First-principles data

crystal & symmetry & system & method & remark & result \\
\hline
SiOCH, modeled as methylated amorphous SiO2 with 2.8 Si-CH3 and 1.4 OH per nm² & - & reaction OctPO3H2 → C8H18O3P* + H* (by O-H scission, opening one of the surface's Si-O bonds; OctPO3H2 = octylphosphonic acid), 2.90 nm² surface unit cell & r2SCAN+rVV10 & one patch of a glass that a learned potential made; the slab may have a lower form & H-O distance at the transition state (a bond that the reaction forms) 1.01 Å; O-Si distance at the transition state (a bond that the reaction forms) 1.76 Å; O-H distance at the transition state (a bond that the reaction breaks) 1.59 Å; O-Si distance at the transition state (a bond that the reaction breaks) 2.26 Å; lower bound on the transition state's imaginary frequency 110 cm-1 \\
monoclinic HfO2 & P21/c & In on Hf's site, net spin 1 μB at charge 0 and 0 μB at charge -1 & DD-r2SCAN + one-dimensional multiphonon theory with HSE06 coupling & the same atoms are lower as another defect; the host also self-traps holes; from an extrapolated curve; near or past the s-wave limit, so it only shows fast capture; such values missed their lab check badly, and real capture can be far faster & direct multiphonon capture cross-section at 300 K (hole capture at charge -1) 1.6e-12 cm² \\
ScAl7N8 & Cm & Si on N's site, an ordered alloy, on the 2a site with 4 Al neighbours at a mean 1.94 Å & DD-RSH-CAM & this method missed its lab check on levels & emission width at 300 K (hole capture at charge -1) 0.54 eV \\
a-InGaZnO4 & - & O atom (bonded to 2 In and 1 Ga; to 1 In, 1 Ga and 1 Zn without the defect; 2.58 Å from the defect) at interstitial H (charge -1; as H on metal; nearest metals In at 1.9 Å, Ga at 2.0 Å, Zn at 2.6 Å, Ga at 3.1 Å and Zn at 3.4 Å) & LAK on r2SCAN geometries & such values missed their lab check; a learned potential made the glass; usually not the lowest form at this charge & quadrupole coupling C_Q of ¹⁷O 4.68 MHz \\